Computed values

La4Ga3Ge in Pmm2 by DFT (r2SCAN) => plasma frequency 2.25 eV, root-mean-square Fermi velocity 3.01 ×10⁵ m/s, interconnect figure of merit ρλ 32.3 ×10⁻¹⁶ Ω m², lowest Drude plasma frequency 1.57 eV, largest principal value of ωp 3.16 eV, electrical resistivity times electron mean free path (ρ·λ) for transport along the best axis 17.2 ×10⁻¹⁶ Ω m²
Y3Ni4Zn2 in C2/m by DFT (r2SCAN) => plasma frequency 3.53 eV, root-mean-square Fermi velocity 3.61 ×10⁵ m/s, interconnect figure of merit ρλ 15.2 ×10⁻¹⁶ Ω m², lowest Drude plasma frequency 2.75 eV, largest principal value of ωp 4.35 eV, electrical resistivity times electron mean free path (ρ·λ) for transport along the best axis 10.8 ×10⁻¹⁶ Ω m²